crystal & symmetry & system & theory & remark & result \\
\hline
amorphous multicomponent oxide with In, Ga and Zn cations in a mole ratio of 4:1:1 & - & In atom (bonded to 5 O; to 6 O without the defect; 2.51 Å from the defect) at an O vacancy holding one H (charge +1; as H on metal; the missing O was bonded to 3 In; nearest metals In at 2.1 Å, In at 2.3 Å, In at 2.5 Å, In at 3.1 Å and In at 3.2 Å) & r2SCAN & not checked against measurements; a learned potential made the glass; without the cell's charged background, about 0.2 eV higher per unit of positive charge; with the core hole its sign may differ & initial-state In 1s binding-energy shift (relative to its element's mean in the defect-free film) -0.17 eV; initial-state In 1s binding-energy shift (relative to the same atom without the defect) 0.42 eV \\
monoclinic ZrO$_2$ & P2$_1$/c & zirconium-site germanium neighboring zirconium-site silicon, q = -2 & r2SCAN & - & Bader charge of Zr (one atom 4.5 Å from the defect's centre) 2.65 e; Bader charge of Zr (one atom 4.7 Å from the defect's centre) 2.65 e \\
amorphous In-Ga oxide (In:Ga = 3:1) & - & In atom (bonded to 6 O; 3.10 Å from the defect) at interstitial H (charge +1; as a hydroxyl; nearest metals In at 2.4 Å, In at 2.6 Å, Ga at 2.8 Å, In at 2.8 Å and In at 3.0 Å) & HSE06 on r2SCAN geometries & such values missed their lab check, which had only other elements; a learned potential made the glass; includes a lasting rearrangement of the glass & quadrupole coupling C_Q of ¹¹⁵In -394 MHz \\
amorphous ternary oxide containing gallium and zinc in a mole ratio of 1 to 2 & - & O atom (bonded to 1 Ga and 2 Zn; 3.87 Å from the defect) at an O vacancy holding one H (charge -1; as H on metal; the missing O was bonded to 1 Ga and 2 Zn; nearest metals Zn at 1.4 Å, Ga at 1.6 Å, Zn at 2.3 Å, Zn at 3.2 Å and Zn at 3.3 Å) & LAK on r2SCAN geometries & such values missed their lab check; a learned potential made the glass; metals trap two of the electrons, and in HSE06 such forms are almost never as stable as charge +1 & quadrupole coupling C_Q of ¹⁷O 4.54 MHz \\
amorphous ternary oxide containing gallium and zinc in a mole ratio of 1 to 5 & - & O atom (bonded to 2 Ga and 1 Zn; 3.69 Å from the defect) at interstitial H (charge -1; as H on metal; nearest metals Zn at 1.8 Å, Zn at 1.8 Å, Zn at 2.6 Å, Zn at 2.8 Å and Zn at 2.8 Å) & LAK on r2SCAN geometries & such values missed their lab check; a learned potential made the glass; usually not the lowest form at this charge; the sign means little, as η is near 1 & quadrupole coupling C_Q of ¹⁷O 4.83 MHz \\
bare ($\bar{1}$11)-oriented monoclinic HfO$_2$ surface & - & one impact of a neutral 25 eV Xe atom, incident at 90° to the surface plane, undeflected path 0.80 Å from O and 1.59 Å from Hf, respectively 1.2 and 1.2 Å beneath the highest host atom, depth positive below that atom, target temperature 0 K & r2SCAN molecular dynamics & one trajectory, not a mean & depth of the projectile (at 60.2 fs) -0.09 Å; depth of the projectile (at 80.1 fs) 0.35 Å; depth of the projectile (at 163.8 fs) 0.03 Å; depth of the projectile (at 220.8 fs) -1.07 Å; depth of the projectile (at 247.8 fs) -1.68 Å; depth of the projectile (at 301.6 fs) -2.90 Å \\
F loss from SiH$_3$F* to give SiH$_3$* and F* on the Si-terminated (210) facet of HfSi (axis convention b < c < a) & - & - & harmonic transition-state theory on r2SCAN+rVV10//rev-vdW-DF2 & the same calculation in rev-vdW-DF2 missed its lab check on barriers & log10 of the forward rate constant in s⁻¹ (200 °C) 6.6; log10 of the forward rate constant in s⁻¹ (300 °C) 7.7; log10 of the forward rate constant in s⁻¹ (400 °C) 8.5; log10 of the backward rate constant in s⁻¹ (300 °C, per site at unit coverages) 5.0; log10 of the reaction probability per collision from the gas (300 °C) 0.0 \\
amorphous multicomponent oxide with In, Ga and Zn cations in a mole ratio of 1:4:1 & - & Zn atom (bonded to 4 O; 2.98 Å from the defect) at an O vacancy (charge +2; the missing O was bonded to 3 Ga; nearest metals Ga at 2.3 Å, Ga at 2.3 Å, Ga at 2.9 Å, Zn at 3.0 Å and Ga at 3.0 Å) & r2SCAN & not checked against measurements; a learned potential made the glass; includes a lasting rearrangement of the glass; without the cell's charged background, about 0.2 eV higher per unit of positive charge; with the core hole its sign may differ & initial-state Zn 1s binding-energy shift (relative to its element's mean in the defect-free film) -0.18 eV; initial-state Zn 1s binding-energy shift (relative to the same atom without the defect) 0.05 eV \\
pristine (111) facet of Al & - & ordered monolayer of the carboxylic acid C7HF5O2 (R-COOH → RCOO* + ½ H2, R = pentafluorophenyl), molecules packed at 2.9 per nm², 1 to a cell & rev-vdW-DF2 & - & mean number of bonds to the surface 2 per molecule; mean bond length from the molecule's O to the surface's Al 1.91 Å \\
dissociation of adsorbed SiH$_3$CH$_3$ into adsorbed SiH$_2$CH$_3$ and H on the Si-terminated C54-TiSi$_2$(111) surface precovered with 3.7 N(CH$_3$)$_2$/nm² & - & cell cross-section 1.36 nm^2 & harmonic transition-state theory on rev-vdW-DF2 & this method missed its lab check on clean surfaces' barriers; the barrier may be too high, as the path starts above the reactants' lowest state; the layer rearranges into a higher form than its reference, and a lower one may exist & log10 of the forward rate constant in s⁻¹ (200 °C) 3.5; log10 of the forward rate constant in s⁻¹ (300 °C) 4.8; log10 of the forward rate constant in s⁻¹ (400 °C) 5.7; log10 of the backward rate constant in s⁻¹ (300 °C, per site at unit coverages) 5.3; log10 of the reaction probability per collision from the gas (300 °C, if the layer doesn't block it) -7.8 \\
formation of RuHF(CO)$_4$ from Ru(CO)$_4$ and HF by gas-phase oxidative addition & - & - & ωB97M-V//ωB97X-D3(BJ) & this method missed its lab check on activation energies & activation enthalpy at 298 K (from separated reactants, singlet path) 55.9 kJ/mol \\
one Cl atom on suspended graphene containing a double vacancy with its 4 rim C atoms replaced by N & - & where it comes down on the surface & r2SCAN+rVV10 & within the noise & harmonic wavenumber of the guest with the sheet held still (2nd highest mode) 88 cm-1; harmonic wavenumber of the guest with the sheet held still (3rd highest mode) 59 cm-1 \\
zircon (ZrSiO$_4$) & - & zirconium-site lithium & HSE06 & - & distance from the Li atom to its nearest neighbour, O (charge +1) 1.80 Å; displacement of the Li atom from the lattice site (charge +1) 0.79 Å; distance from the Li atom to its nearest neighbour, O (charge -1) 1.97 Å; displacement of the Li atom from the lattice site (charge -1) 0.40 Å; distance from the Li atom to its nearest neighbour, O (charge -3) 2.16 Å; displacement of the Li atom from the lattice site (charge -3) 0.03 Å \\
bare WC(0001), ending in W & - & ordered monolayer of the amine C12H27N (R-NH2 → RNH2*, R = dodecyl), molecules packed at 5.47 per nm², 2 to a cell & optB88-vdW on rev-vdW-DF2 geometries & not checked against measurements & reaction energy per molecule (from the uncoated surface and the gas, negative if favourable) -2.34 eV \\
Mo(110) surface with a 1/2 ML (2×1) oxygen overlayer in threefold sites & - & C atom (in C4H10O3P; bonded to 3 H and C) of reacted BuPO3H2 (split into C4H10O3P (on Mo) and H (on O)), adsorbed at an areal density of 0.55/nm² & r2SCAN+rVV10 & other products may be lower & bond length C-H 1.09 Å; bond length C-C 1.52 Å; height above the adsorbate-free surface's top heavy atom 4.1 Å \\
clean (110) face of AlSb & - & reaction In(CH3)3(g) → In(CH3)2* + CH3* (dissociative adsorption; In(CH3)2 goes to the Sb atom and CH3 to the Al atom) at two bonded surface atoms (bare Al and bare Sb), periodic surface cell, 1.61 nm² & r2SCAN+rVV10 & this method missed its lab check on barriers; a lower path may exist; no saddle was found & activation barrier (from the start of the path) 0.00 eV \\